Calculated properties

LAK on r2SCAN geometries predicts that an O atom (bonded to 4 In; 3.68 Å from the defect) at interstitial H (charge +1; as a hydroxyl; nearest metals Zn at 2.4 Å, Zn at 2.5 Å, Zn at 2.5 Å, In at 2.8 Å and Zn at 2.9 Å) in amorphous indium-zinc oxide (2:1 In:Zn) (remark: such values missed their lab check; a learned potential made the glass) has a C_Q(¹⁷O) of 2.48 MHz.
TASK on r2SCAN geometries gives 4H-SiC (P63mc) doped with 7.6×10²⁰ cm⁻³ Ti (1.56% of the C sublattice) (ordered neutral k-site dopants, 4 Si neighbors, undoped-host lattice (r2SCAN), site sym. m, w/o SOC) (remark: not checked against measurements) a computed mean energy of the lowest Ti d level in the gap (above the valence band edge) of 1.14 eV, a computed bottom of the lowest Ti d level in the gap (above the valence band edge) of 1.00 eV, a computed top of the lowest Ti d level in the gap (above the valence band edge) of 1.29 eV, a filling of the lowest Ti d level in the gap of 100 % and a share on Ti of the lowest Ti d level in the gap of 45 %.
HSE06 gives near-interface V_O, SiO2 on the polar faces of Al0.25Ga0.75N (Al0.25Ga0.75N(0001) metal face/a-SiO2 interface 1, 1.0 Å into the SiO2) (remark: one site in one model; one charge is only metastable; this method missed its lab check) an Et − Ev (0/-2), Al0.25Ga0.75N of 3.97 eV.
HSE06 gives vanadium replacing Si paired with As replacing Si in 4H-silicon carbide (4H polytype, charge 0, spin 1, on the hexagonal site of Si and the quasi-cubic site of Si, about Cs symmetry, nucleus: C with 2 Si at 1.86 Å, 1 As at 1.89 Å and 1 V at 2.07 Å, 2.07 Å from the atom with the most spin) a ¹³C hyperfine tensor eigenvalue with the smallest absolute value of -13.2 MHz, a middle principal component of the carbon-13 HFC tensor (ordered by magnitude) of -15.4 MHz, an A(¹³C) principal value (largest in magnitude) of -16.2 MHz and a core spin-polarisation contribution to the ¹³C Fermi contact term of 1.74 MHz.
r²SCAN predicts that a Ga atom (bonded to 5 O; 2.54 Å from the defect) at interstitial H (charge +1; as a hydroxyl; nearest metals Zn at 2.5 Å, Ga at 2.5 Å, Zn at 2.5 Å, In at 2.7 Å and In at 2.7 Å) in amorphous InGaZnO_x (In/Ga/Zn molar ratio 2/1/2) (remark: such values missed their lab check; a learned potential made the glass; includes a lasting rearrangement of the glass) has a NQCC C_Q for Ga-71 of -20.9 MHz and an EFG asymmetry parameter η of 0.56.
G0W0@ωB97X-D3(BJ)//ωB97X-D3(BJ) predicts that gaseous Mn(SiH3)(CO)5 (name: pentacarbonyl(silyl)manganese) (remark: not checked against measurements) has a binding energy of occupied level 1, counted from the highest, with levels of like energy grouped of 9.0 eV, a binding energy of occupied level 2, counted from the highest, with levels of like energy grouped of 9.3 eV, a binding energy of occupied level 3, counted from the highest, with levels of like energy grouped of 9.4 eV, a binding energy of occupied level 4, counted from the highest, with levels of like energy grouped of 12.1 eV, a binding energy of occupied level 5, counted from the highest, with levels of like energy grouped of 14.7 eV and a binding energy of occupied level 6, counted from the highest, with levels of like energy grouped of 15.0 eV.
r2SCAN+rVV10 gives a surface Si atom (bonded to O and 2 C, and to O of the adsorbate; 1.2 Å below the adsorbate-free surface's top heavy atom) beside reacted COS (turned into C2H3OS (with CH3 from the slab, on Si)) on (101) surface of α-cristobalite SiO2 bearing 2.4 trimethylsiloxy and 2.4 OH groups per square nanometer (surface coverage 0.61 nm⁻²) (remark: one of several forms of this termination; other products may be lower) a Si-O bond distance of 1.63 angstrom, a d_min(Si–C) of 1.84 angstrom, a d_max(Si–C) of 1.85 angstrom and a length of the Si-O bond to the adsorbed species of 1.71 angstrom.
r2SCAN+rVV10 gives the band of the symmetric Ru-N stretch of N bonded to two C and two Ru (mixed with the motion of the slab's own bonds; one mode per cell) at the reacting site before the step NMe2* → MeN=CH2* + H* (earlier: NMe2 is adsorbed alone) on bare Ru(0001) (1.0 nm² cell) (remark: not checked against measurements) an IR intensity per cell with the field normal to the surface of 1.5 km/mol.
r2SCAN ΔSCF predicts that an O atom (of a hydroxyl; neighbours In at 2.15 Å (which has 6 O), In at 2.16 Å (6 O); H at 0.969 Å; 0.97 Å from the defect) at interstitial H (charge +1; as a hydroxyl; nearest metals In at 2.5 Å, In at 2.6 Å, In at 2.8 Å, Ga at 2.9 Å and In at 3.0 Å) in amorphous indium-gallium oxide (2:1 In:Ga) (remark: a learned potential made the glass; includes a lasting rearrangement of the glass; without the cell's charged background, about 0.2 eV higher per unit of positive charge) has a XPS chemical shift ΔEb of the O 1s level relative to its mean in the defect-free film of 1.53 eV.
HSE06 on r2SCAN geometries predicts that an O atom (bonded to 2 In and 1 Ga; 3.57 Å from the defect) at an O vacancy holding one H (charge -1; as H on metal; the missing O was bonded to 3 In; nearest metals In at 1.8 Å, In at 2.3 Å, In at 2.5 Å, Zn at 2.9 Å and Ga at 3.0 Å) in amorphous In-Ga-Zn oxide (In:Ga:Zn = 2:3:1) (remark: such values missed their lab check; a learned potential made the glass; metals trap two of the electrons, and in HSE06 such forms are almost never as stable as charge +1) has a C_Q(¹⁷O) of 4.65 MHz.
r2SCAN-D4//ωB97X-D3(BJ) gives the gas-phase reaction Mo(N(CH3)2)4 + cyclo[OSiH2OSiH2] → Mo(OSiH2OSiH2N(CH3)2)(N(CH3)2)3 (second reactant: a molecular model of a siloxane ring of two Si; surface modeled: silica) (remark: not checked against measurements) a ΔH_rxn at 298 K of -128.2 kJ mol⁻¹.
HSE06 on r2SCAN geometries predicts that GaAs (F-43m) with P on 3.12% of the As sites (6.9×10²⁰ cm⁻³) (periodic array of neutral dopants, at the undoped r2SCAN lattice, no spin-orbit coupling) (remark: not checked against measurements) has a conduction valley offset ΔEL from the band edge (undoped host) of 0.411 eV and a doping-induced change in the conduction valley offset EL − Ec of -0.002 eV.
r2SCAN+rVV10 gives tetragonal (P42/nmc) HfO2:V,N with V at a cation-site fraction of 12.5% and N at an anion-site fraction of 6.25% (relaxed lattice parameters and positions (zero stress), one Hf28V4O60N4 SQS, no configurational averaging) (remark: not checked against measurements; the tetragonal cell is distorted, and is tetragonal only on average) a BH of 187 GPa and a Hill shear modulus, GH of 54 GPa.
harmonic transition-state theory on r2SCAN+rVV10//rev-vdW-DF2 predicts that the H-elimination step Mo((CH3)3CN)2(N(CH3)2)2* → Mo((CH3)3CN)2(CH3NCH2)(N(CH3)2)* + H* on an Mo(321) surface carrying 16.2 B atoms nm⁻² (supercell area of 1.67 nm²) (remark: the same calculation in rev-vdW-DF2 missed its lab check on clean surfaces' barriers; an adsorbed state may be short-lived; the barrier may be far too high, as the path may not begin at the reactant's lowest pose; only an estimate, as no saddle converged; may be too fast, as any rise to the separated fragments isn't counted) has a log10 of the forward rate constant in s⁻¹ at 200 °C of -2.7, a log10 of the forward rate constant in s⁻¹ at 300 °C of 0.1 and a log10 of the forward rate constant in s⁻¹ at 400 °C of 2.1.
CCSD(T)//ωB97X-D3(BJ) predicts that the gas-phase dissociative electron attachment e⁻ + SiMe3(OAc) → SiMe2(OAc) + CH3⁻ (remark: not checked against measurements) has an Eth (thermochemical, 0 K) of 3.87 eV.
HSE06 ΔSCF on r2SCAN+rVV10 geometries predicts that a Cl atom (bonded to 2 Ga of the surface) of reacted SiMe3Cl (split into C3H9Si (on F) and Cl (on Ga)) on fluorinated β-Ga2O3(010), with 2.9 terminal F and 8.7 bridging F per nm² (coverage 0.73 per nm²) (remark: not checked against measurements; the surface is metastable, as it has a lower form; other products may be lower) has a Cl 2p3/2 core-electron binding energy (CEBE) shift referenced to Cl attached to Si in an isolated Si(CH3)3Cl molecule of 1.39 eV.
r²SCAN gives an O atom (bonded to 2 In and 1 Ga; 2.44 Å from the defect) at interstitial H (charge +1; as a hydroxyl; nearest metals In at 2.5 Å, In at 2.6 Å, In at 2.7 Å, Ga at 2.8 Å and Ga at 2.8 Å) in amorphous indium-gallium oxide (1:1 In:Ga) (remark: not checked against measurements; a learned potential made the glass; includes a lasting rearrangement of the glass; without the cell's charged background, about 0.2 eV higher per unit of positive charge; with the core hole its sign may differ) an O 1s binding energy shift in the initial-state approximation, relative to the O mean in the pristine film of 0.40 eV and an O 1s binding energy shift in the initial-state approximation, relative to the same atom without the defect of 0.19 eV.
dielectric-dependent range-separated hybrid r2SCAN predicts that titanium atom replacing selenium in a free-standing InSe monolayer (remark: the defect holds the carrier little better than the perfect sheet does; the same atoms are lower as another defect; such values missed their lab check) has an E(2+/+) - E_VBM of -0.07 eV, an E_CBM - E(2+/+) of 3.25 eV and an ε(+2/+1) − E_vac of -7.02 eV.
r2SCAN ΔSCF on r2SCAN+rVV10 geometries predicts that a surface O atom (bonded to H and Hf, and to Ti of the adsorbate; accepting an H bond from O; 1.7 Å below the adsorbate-free surface's top heavy atom) beside the adsorbed product of the step O-H* + Ti(OiPr)4 → O-Ti(OiPr)3* + iPrOH on amorphous HfO2 bearing 6.7 OH groups per square nanometer (surface coverage 0.84 nm⁻²) (remark: its lab check passed, but had no case like this; one small patch, and a learned potential made the glass; the product may have lower forms) has an EB(O 1s) (adsorbate-free surface E_vac = 0, calibrated to one experimental line) of 536.28 eV, an oxygen 1s core-electron binding energy shift (ΔCEBE) from the same level in the substrate of 1.93 eV, an O 1s initial-state shift vs. the substrate line of 1.06 eV and a final-state relaxation term in BE(O 1s) − BE(substrate O 1s) of 0.87 eV.
r2SCAN-D4//ωB97X-D3(BJ) gives the gas-phase dissociative ionization e⁻ + TeMe(SMe) → TeMe + SMe⁺ (rearranged) + 2 e⁻ (remark: not checked against measurements) an Eth (thermochemical, 0 K) of 10.07 eV.
rev-vdW-DF2 predicts that CH3CH2NHCH3* dissociation to CH3CHNHCH3* + H* on the CoSi2(110) surface exposing both Co and Si (remark: not checked against measurements) has an energy change of the surface reaction, each species adsorbed on its own of -0.11 eV.
a mean-field microkinetic model on RPBE//rev-vdW-DF2 (worse than guessing on published processes) gives a thermal ALD recipe for NiAl that doses Ni(Me-amd)2, Al(CH3)3 and H2 in that order onto the Al-terminated NiAl(100) substrate (doses: 10 Pa for 2 s then 100 Pa for 10 s then 100 Pa for 10 s, with 5 s purges, Me-amd: N,N'-dimethylacetamidinate) (remark: this model missed its lab check; growth from the precursor alone may be false; the precursor already loosens a ligand as it lands; the model has no sink for the precursor's carbon, so any that stays limits growth; unlimited, CVD-like growth from an endless supply of gas, off the film's composition, with solid C favoured) a net Al loading per cycle at T = 100 °C of 0.011 atoms/nm² and a net Ni loading per cycle at T = 100 °C of 5.1 atoms/nm².
HISS + transition-state theory with a kT/h prefactor predicts that a regular Si-O bond near the interface of Si4O5N2 on Si(001) (1.4 Å into the amorphous Si4O5N2 from interface 1, total charge 0, reaction: among the atoms of Si-O + H2O, a step that breaks O-H and forms Si-O and O-H) (remark: one path at one site in one model; a more direct path may be much lower; an end point may not be fully relaxed; not checked against measurements) has a log10 of the zero-point-energy-corrected forward reaction frequency in Hz (s⁻¹) at 125 °C of -11.1, a log10 of the zero-point-energy-corrected forward reaction frequency in Hz (s⁻¹) at 400 °C of -1.1, a log10 kr (s⁻¹, ZPE-corrected, T = 125 °C) of -0.7 and a log10 kr (s⁻¹, ZPE-corrected, T = 400 °C) of 5.1.
LC-ωPBE-D3(BJ)/SMD//B3LYP-D4 gives the aqueous Si–Ge oxidation reaction between H2O2 and the Si(GeH3)(OH)2–GeH3 molecular cluster model of SiGe (1 further explicit water, etchant at 1 mol/L, an alternative to the lowest path found, one-step oxidation) (remark: this method missed its lab check; ωB97M-V's barriers for Ge and SiGe are far above those from measured etch rates) a Gibbs free energy of activation ΔG‡ at 25 °C for the greatest climb from the reactants or any previously reached minimum of 146.1 kJ mol⁻¹.